At the DFT-LDA level, Mg$_4$Bi$_2$Se (P4/mmm, tetragonal) shows a lowest Γ-point phonon frequency excluding acoustic modes (imaginary reported as negative) of -69.40 cm^-1.

According to Stillinger-Weber (force field), ordered Hg$_{0.5}$Zn$_{0.5}$S$_{0.5}$Te$_{0.5}$ (R3m, rhombohedral) (under an applied pressure of 2 GPa) (remark: without LO-TO splitting) has a highest phonon wavenumber at q = 0 (without LO–TO splitting) of 410 cm^-1.

According to r2SCAN meta-GGA, Y2GaN3 (I4/mmm) has a mean atomic volume of 13.3 Å^3/atom.

According to DFT (PBE), ordered Cd$_{0.25}$Mg$_{0.25}$Zn$_{0.5}$Te (Pmm2, orthorhombic) (+3% strain applied along the [010] axis) has an a of 4.492 angstrom, a cell parameter along the b axis of 9.244 angstrom, a unit-cell parameter c of 6.307 angstrom, a D$_{calc}$ of 4.932 g/cc, an average distance from each atom to its closest neighbor of 2.737 angstrom and a minimum first-shell coordination distance d$_{min}$ of Cd of 2.847 angstrom.

According to GW (G0W0 from PBE), BeZnSeTe (Pmm2, orthorhombic) ((100) in-plane biaxial strain of +2.4%) has a calculated direct gap E$_g$,dir of 2.090 eV.

According to optB88-vdW, Hf$_2$P$_3$I$_3$ (Pm, monoclinic) has a calculated bandgap energy of 0.22 eV.

According to DFT (PBEsol), SrPt2As2 (P4/nmm) (-0.8% biaxial strain in the (100) plane) (remark: doubtful) has an E(ε) − E(0) of 1.276 meV per atom.

According to PET-MAD-S 1.6 (machine-learned potential), Ge$_5$Si (P3m1, trigonal) ((0001) in-plane biaxial strain of -1%) has an E(ε) − E(0) of 2.217 meV per atom and an average of the two in-plane principal stresses (tension taken as positive) of -1.592 GPa.

At the DFT-LDA level, AlGaO$_3$ (R3c, rhombohedral) ((0001) in-plane biaxial strain of +3.6%) shows an a of 5.025 angstrom, a unit-cell parameter c of 12.80 angstrom, a D$_{calc}$ of 5.151 g/cc, an average distance from each atom to its closest neighbor of 1.912 angstrom, a minimum first-shell coordination distance d$_{min}$ of Ga of 1.940 angstrom and a longest Ga–neighbour distance in the first coordination sphere of 2.105 angstrom.

At the rVV10 level, TiMo$_3$S$_4$Te$_4$ (P3m1, trigonal) shows a formation energy from the elements of -0.57 eV per atom.

At the DFT-LDA level, SnGeGaSb$_3$Te$_8$ (Pm, monoclinic) (-1.2% strain applied along the [010] axis) (remark: doubtful) shows an E(ε) − E(0) of 0.715 meV per atom.

According to BLYP, RbLaIrO$_4$ (I4mm, tetragonal) (remark: doubtful: it includes the strain energy of another functional's geometry) has a formation energy from the elements of -1.86 eV per atom.